Calculated properties

PdNiSi$_{2}$ (Pmn2$_{1}$) by DFT-PBE → V/N 13.7 Å^3/atom
Li2AgIn2 (R3m) by DFT-r2SCAN → ρ$_{calc}$ 6.135 g/cm³, mean nearest-neighbour distance 2.830 Å, lattice parameter along the a axis 4.739 Å, c-axis lattice parameter 14.67 Å, average distance between Li and its 8 nearest neighbours 2.924 Å, average distance between Ag and its 8 nearest neighbours 2.869 Å
B1 ZrN(001) surface, film thickness 6.8 Å by DFT-PBE (remark: doubtful: it includes the strain energy of another functional's geometry) → surface energy γ 1.31 J m-2
Zr$_{2}$Ga(100) surface (I4/mcm), film thickness 9.9 Å by optB88-vdW → work function 2.81 eV
Pt$_{2}$GeSi (Pmn2$_{1}$) by optB88-vdW (remark: doubtful: it includes the strain energy of another functional's geometry) → formation energy per atom -0.50 eV atom⁻¹
Hf$_{2}$V$_{2}$CN$_{3}$(010) surface (C2/m), film thickness 4.6 Å by DFT-PBEsol → mean nearest-neighbour distance 2.026 Å, slab thickness d between the centres of the outermost atoms 3.211 Å, shortest interatomic contact 1.912 Å
SbTiO$_{3}$ (R3m) by MACE-MPA-0 (machine-learned potential) → V/N 13.9 Å^3/atom
Ga2TeSe (P63mc) by DFT (LDA) → effective mass of electrons 0.11 m₀
TiP-type ZrAs (P63/mmc), neutral As vacancy (site 1 of 2), 32-atom cell, Zr-rich by DFT-PBE → energy of formation 1.28 eV
Ta$_{2}$O$_{5}$(110) surface (Cmmm), film thickness 3.7 Å by DFT-PBEsol → CBM depth below vacuum 3.96 eV [measured: Ta2O5 (phase not stated): electron affinity = 3.3 eV]
TaVTe$_{8}$ (P422) by TPSS → calculated band gap 0.00 eV
2H-SiC (P63mc) by DFT-HSE06 → calculated band gap 3.16 eV [measured: band gap = 3.2 eV (2H)]
InAlSb$_{2}$ (P$\bar{4}$m2), neutral Al$_\text{Sb}$, pure-element reservoirs, 32-atom supercell by DFT-PBEsol → energy of formation 2.08 eV
CdZnO2 (R3m), (11-20) surface, 8.3 Å film by DFT (LDA) → ionization energy 5.96 eV
BaRh$_{2}$AsP(100) surface (I4mm), film thickness 5.9 Å by PW91 → electronic DOS in a window of about ±0.2 eV centered on the Fermi energy 0.685 states/eV per atom
Pb$_{5}$S$_{4}$Se(100) surface (Immm), film thickness 8.6 Å by DFT-r2SCAN → CBM depth below vacuum 3.39 eV
Ru$_{2}$FeSn(110) surface (Fm$\bar{3}$m), film thickness 8.7 Å by DFT-PBE → calculated band gap 0.00 eV
KNaTe(001) surface (Pnma), film thickness 4.7 Å by HSE06@PBE → calculated minimum direct band gap 2.496 eV
Cd$_{2}$MgZn$_{3}$O$_{6}$ (P1) by MACE-MPA-0 (machine-learned potential) → G$_{H}$ 30.48 GPa, Hill Young's modulus E$_{H}$ 83.38 GPa, frequency of the highest optical mode at Γ in the computed cell 511.4 1/cm, alloy formation enthalpy from the R3 parent compounds CdZn$_{2}$O$_{3}$ and CdMg$_{2}$O$_{3}$ -2.330 meV atom⁻¹, Hill-averaged Poisson ratio 0.368, longitudinal acoustic velocity (polycrystalline average) 5.178 km s⁻¹
Ru$_{2}$PSb(100) surface (Pmn2$_{1}$), film thickness 7.9 Å by DFT-PBE → electronic DOS in a window of about ±0.2 eV centered on the Fermi energy 0.784 states/eV per atom
HfSiC2 (R3m), neutral C vacancy (next to 3 Hf and 1 Si), 28-atom cell by PBE0@PBE → calculated gap between the highest occupied and lowest unoccupied levels 1.264 eV
Cd$_{2}$ZnSeTe$_{2}$(11$\bar{2}$0) surface (P3m1), film thickness 8.8 Å by PET-OMat-S (machine-learned potential) → surface energy γ 0.20 J m-2
Cs$_{4}$IrPtF$_{12}$ (P$\bar{3}$m1) by r²SCANh → calculated gap between the highest occupied and lowest unoccupied levels 1.736 eV, largest local magnetic moment (spin contribution) 0.555 μ_B
Ti2Zn3Rh3 (Fmmm) by DFT-PBEsol → V/N 13.8 Å^3/atom